{"compound": "Sn2HfF8", "space_group": "C2/m", "system": "-0.75% biaxial strain in the (001) plane", "method": "rev-vdW-DF2", "a-axis length [Å]": 10.14, "b lattice parameter [Å]": 7.565, "lattice constant c [Å]": 5.108, "crystallographic density D_x [g cm⁻³]": 5.050, "mean NN distance [Å]": 2.066, "minimum first-shell coordination distance d_min of Hf [Å]": 1.996}
{"compound": "Hf3NiN", "space_group": "Cmcm", "method": "PBEsol+DMFT", "highest long-lived on-site d-electron moment in the paramagnetic (PM) phase [μB]": 0.051, "maximum instantaneous local moment of a d shell [μB]": 1.062, "m*/m_band": 1.063}
{"compound": "Sc2Y2GaN5", "space_group": "R-3m", "method": "HSE", "V/N [A^3/atom]": 12.2}
{"compound": "YGe3", "space_group": "I4/mmm", "method": "HSE", "V/N [A^3/atom]": 20.0}
{"compound": "CrNi6Pb", "space_group": "P4/mmm", "method": "MS0", "calculated energy band gap [eV]": 0.00}
{"compound": "NbVMo4", "space_group": "P2_1/m", "system": "-1.2% biaxial strain in the (001) plane", "method": "PET-OMAD-S (machine-learned potential)", "E_strain [meV/atom]": 4.107, "⟨σ_∥⟩ (tension positive) [GPa]": -3.598}
{"compound": "PbGeSi", "space_group": "P-3m1", "method": "HSE", "V/N [A^3/atom]": 27.0}
{"compound": "Heusler FeCo2Ge", "space_group": "Fm-3m", "method": "CHGNet 0.3.0 (machine-learned potential)", "V/N [A^3/atom]": 11.7}
{"compound": "KSbSe2", "space_group": "P4/mbm", "method": "SevenNet-0 (machine-learned potential)", "G_VRH [GPa]": 4.73, "Young's modulus E in the Hill approximation [GPa]": 12.87, "C11 [GPa]": 23.76, "C12 [GPa]": 8.47, "C13 [GPa]": 5.91, "C33 [GPa]": 57.54}
{"compound": "Ca2TaIr4Si3", "space_group": "P-4m2", "method": "GGA-PBEsol", "bulk modulus [GPa]": 163}
{"compound": "D03 Fe3Si", "system": "no spin", "method": "rev-vdW-DF2", "density of states within about 0.4 eV of the Fermi energy [states/eV per atom]": 2.259}
{"compound": "TiPtPb", "space_group": "F-43m", "method": "EAM (force field)", "bulk modulus [GPa]": 104}
{"compound": "C26H8Br2F14N2O4", "space_group": "P-1", "method": "PBE0", "calculated lowest direct bandgap [eV]": 3.269}
{"compound": "Sc5Sb", "space_group": "Cmmm", "system": "at 1 GPa", "method": "r²SCAN", "a-axis length [Å]": 4.432, "b lattice parameter [Å]": 14.04, "lattice constant c [Å]": 4.466, "crystallographic density D_x [g cm⁻³]": 4.141, "mean NN distance [Å]": 3.137, "minimum first-shell coordination distance d_min of Sb [Å]": 3.146}
{"compound": "antiperovskite Ti3InN", "method": "PET-OMAD-S (machine-learned potential)", "formation energy [eV per atom]": -1.01}
{"compound": "TaAgCu", "space_group": "P4/nmm", "method": "GGA-PBEsol", "formation energy [eV per atom]": 0.06}
{"compound": "CoNi6Ga", "space_group": "P4/mmm", "method": "MACE-MPA-0 (machine-learned potential)", "formation energy [eV per atom]": -0.13}
{"compound": "MgAg2MnO4", "space_group": "P2/m", "system": "-1.5% biaxial strain in the (001) plane", "method": "N12", "calculated energy band gap [eV]": 0.20}
{"compound": "wolframite InTaO4", "space_group": "P2/c", "system": "+1% biaxial strain in the (001) plane, other dimensions held", "method": "PET-OMat-S (machine-learned potential)", "E_strain [meV/atom]": 2.836, "⟨σ_∥⟩ (tension positive) [GPa]": 3.535}
{"compound": "Cu4P2O9", "space_group": "Pnma", "system": "on the lattice of Ni4P2O9", "method": "GGA-PBEsol", "maximum site-projected spin moment [μB]": 0.560}
{"compound": "CoAg", "space_group": "R-3m", "system": "-0.8% biaxial strain in the (0001) plane", "method": "EAM (force field)", "V/N [A^3/atom]": 14.2}
{"compound": "Co4Zn", "space_group": "I4/m", "system": "spins parallel", "method": "rVV10", "magnetization M [Bohr magnetons per atom]": 1.21}
{"compound": "Li5MnPt6", "space_group": "Immm", "system": "on the lattice of Mg5MnPt6", "method": "HSE12", "density of states within about 0.4 eV of the Fermi energy [states/eV per atom]": 0.263, "spin polarisation of the electronic states near the Fermi level [%]": 0.36, "maximum site-projected spin moment [μB]": 4.484}
{"compound": "Ni2Si", "space_group": "P6_3/mmc", "system": "on the lattice of Pt2Si", "method": "GGA-PBEsol", "density of states within about 0.2 eV of the Fermi energy [states/eV per atom]": 0.713, "maximum site-projected spin moment [μB]": 0.000}